Calculated properties

Crystal	Space group	System	Method	Remark	E_vac − E_CBM [eV]	experiment
rock-salt lead sulfide	-	(001) facet, t_film = 9.0 Å	PBEsol	-	3.64	PbS (Fm-3m): electron affinity = 4.6 eV (300 K)
GaIn₅Te₂Se₄	-	sheet	AM05	-	4.13	-
ilmenite-type LiTaO3	R-3	(11-20) surface, 5.3 Å film	AM05	-	2.93	-
BiSbSeTe₂	-	V_Te (q = 0) (next to 2 Bi and 1 Sb) in a sheet, 20-atom simulation cell	PBEsol	-	4.29	-
Ga2AlP3	I-4m2	(100) surface, 7.7 Å film	HSE06@PBE	-	3.96	-
rhombohedral Al₃Ga₂As₅	#160	(112̄0) facet, t_film = 6.1 Å	PBEsol	-	4.87	-
chalcopyrite lithium indium telluride	-	(110) facet, t_film = 6.9 Å	HSE06	-	3.60	-
monoclinic Sn₂PbBaS₄	#12	(010) facet, t_film = 8.4 Å	PBEsol	-	2.61	-
monoclinic Al₃Ga₂InSb₆	#5	(100) facet, t_film = 6.7 Å	PBE	-	4.56	-
3C-silicon carbide	#216	(110) facet, H-terminated 10.8 Å slab	r2SCAN+D3(BJ)	-	3.10	-
trigonal Al₃In₃P₃Sb₂As	#157	(101̄0) facet, t_film = 18.9 Å	PBE	-	4.01	-
hexagonal GaInTe₂	#186	sheet, 1L nanosheet	r2SCAN+D3(BJ)-ATM	doubtful	3.77	-
monoclinic InGaO3	C2/m	(100) surface, 6.4 Å film	PBE+D3(BJ)	-	4.88	-
Si (silicon)	-	(001) facet, H-terminated 10.9 Å slab	WC	-	3.88	-
monoclinic GaInSe₂	#8	sheet, 2 ML	r2SCAN+D3(BJ)	doubtful	4.31	-
Cs2PdI6	I4/mmm	(100) surface, 13.8 Å film	r2SCAN	-	5.44	-
tetragonal InSc₂YN₄	#119	(100) facet, t_film = 9.4 Å	PBE	-	2.84	-
Nb₂O₅ (niobium pentoxide)	-	V_Nb (q = 0) (5-fold site) in a sheet, 28-atom simulation cell	PBE	doubtful	8.67	-
orthorhombic SiSn	#44	(100) facet, H-terminated 8.4 Å slab	HSE06	-	3.20	-
layered hexagonal aluminum nitride	-	(101̄0) facet, t_film = 11.5 Å	HSE06@PBE	-	2.60	AlN (P63mc): electron affinity = 1.9 eV
cubic MgTe (magnesium telluride)	#216	(110) facet, t_film = 11.5 Å	rSCAN	-	3.29	-
θ-alumina	#12	(001) facet, t_film = 16.5 Å	PBE	-	3.75	Al2O3 (phase not stated): electron affinity = 1.35 eV
rhombohedral Sn₂HfS₆	#148	sheet, 1L nanosheet	r2SCAN+rVV10	-	5.79	-
rutile germanium dioxide	#136	(001) facet, t_film = 7.3 Å	PBE	-	6.61	-
Ge₄SSe₂Te	-	sheet	r2SCAN	-	3.33	-
AsSbCl3I3	P3	sheet, 1 layer	PBE+D3(BJ)	doubtful	4.19	-
trigonal ZnCd₂Te₃	#156	(112̄0) facet, t_film = 9.2 Å	PBE	-	3.84	-
trigonal Tl₄V₂O₇ (thallium pyrovanadate)	#164	(101̄0) facet, t_film = 15.8 Å	HSE03	-	2.78	-
monoclinic AlGaLi₂O₄	#12	(010) facet, t_film = 7.2 Å	HSE06@PBE	-	2.93	-
W2Mo2S5Se3	Cm	sheet, 1 layer	optB88-vdW	doubtful	3.85	-
Na2ZnSnO4	C2/m	(010) surface, 4.7 Å film	PBEsol	-	3.95	-
strontianite (strontium carbonate)	#62	(001) facet, t_film = 12.7 Å	HSE06	-	0.85	-